Simulation summary

## C16H4Cl4N4 [P-1], +1% biaxial strain in the (010) plane, other dimensions held
r2SCAN+D3(BJ)-ATM results
remark: doubtful
directionally averaged hole effective mass (harmonic mean): 1.356 m0

## GaS (gallium(II) sulfide) [R-3m], at 4 GPa
rSCAN results
directionally averaged hole effective mass (harmonic mean): 0.377 m0

## C4Br2F6Te [C2/c], on the lattice of C4Cl2F6Te
r2SCAN+D4 results
directionally averaged hole effective mass (harmonic mean): 2.003 m0

## TlCaSbCl6 [P312]
MS2 results
directionally averaged hole effective mass (harmonic mean): 1.667 m0

## R-niobium pentoxide, +1.2% uniaxial strain along [001]
DFT (LDA) results
directionally averaged hole effective mass (harmonic mean): 1.958 m0
E(ε) − E(0): 1.466 meV/atom
uniaxial stress (tension positive): 2.966 GPa

## MgHCl [P63/mmc], +0.75% biaxial strain in the (11-20) plane
DFT (r2SCAN) results
directionally averaged hole effective mass (harmonic mean): 0.862 m0
E(ε) − E(0): 0.325 meV/atom
average in-plane stress (σxx + σyy)/2 (tensile > 0): 0.411 GPa

## Ga3BP4 [I-42m], at 12 GPa
PBEsol+D3(BJ) results
directionally averaged hole effective mass (harmonic mean): 0.263 m0

## Bi2CN2O2 [P-3m1]
WC results
directionally averaged hole effective mass (harmonic mean): 0.977 m0

## YBiO4 [I41/amd]
DFT-PBEsol results
remark: doubtful
directionally averaged hole effective mass (harmonic mean): 1.546 m0

## Rb2InBr4Cl [I4mm]
DFT (r2SCAN) results
remark: doubtful
directionally averaged hole effective mass (harmonic mean): 1.550 m0

## C12H9NOS2 [P21/c], at 1 GPa
r2SCAN+D3(BJ) results
remark: doubtful: the cell isn't fully relaxed
directionally averaged hole effective mass (harmonic mean): 1.636 m0

## C8O4S2 [Pnnm], on the lattice of C8O4Se2
DFT-PBEsol results
remark: doubtful
directionally averaged hole effective mass (harmonic mean): 2.454 m0

## InGaP2 [P3m1], +1.5% biaxial strain in the (0001) plane
DFT (r2SCAN) results
directionally averaged hole effective mass (harmonic mean): 0.224 m0
E(ε) − E(0): 5.073 meV/atom
average in-plane stress (σxx + σyy)/2 (tensile > 0): 2.370 GPa

## Li3NbS2Se2 [Cmm2], +1.6% biaxial strain in the (100) plane, other dimensions held
SCAN results
remark: doubtful
directionally averaged hole effective mass (harmonic mean): 1.978 m0

## Cs2Ag2HfSe4 [C222]
LMBJ results
directionally averaged hole effective mass (harmonic mean): 0.953 m0

## CsLaSeTe [R3m]
DFT-PBEsol results
directionally averaged hole effective mass (harmonic mean): 0.538 m0
GH: 16.59 GPa
aggregate Young's modulus Y (VRH): 42.11 GPa
C11: 53.53 GPa
C12: 16.89 GPa

## Ti2Si5C7 [R3m], -2.25% biaxial strain in the (0001) plane
DFT (r2SCAN) results
directionally averaged hole effective mass (harmonic mean): 0.825 m0
E(ε) − E(0): 18.35 meV/atom
average in-plane stress (σxx + σyy)/2 (tensile > 0): -12.12 GPa

## LaSn2BiO6 [R-3], +0.5% uniaxial strain along [11-20]
DFT-PBEsol results
remark: doubtful
directionally averaged hole effective mass (harmonic mean): 1.786 m0

## Ba3SrZn2O6 [C2]
DFT (r2SCAN) results
remark: doubtful
directionally averaged hole effective mass (harmonic mean): 1.705 m0

## In3Al2P3Sb2 [Imm2]
WC results
directionally averaged hole effective mass (harmonic mean): 0.126 m0
50th-percentile optical transition energy: 3.599 eV

## minium (red lead), -2% biaxial strain in the (100) plane
DFT (r2SCAN) results
remark: doubtful
directionally averaged hole effective mass (harmonic mean): 1.209 m0

## SiO2 (silica) [P6222], -0.8% uniaxial strain along [0001]
optB88-vdW results
remark: doubtful
directionally averaged hole effective mass (harmonic mean): 2.789 m0

## CrCdO6I [P-31c]
DFT (r2SCAN) results
remark: doubtful
directionally averaged hole effective mass (harmonic mean): 3.953 m0

## BP [P63/mmc], +1.5% biaxial strain in the (0001) plane
HLE17 results
directionally averaged hole effective mass (harmonic mean): 0.564 m0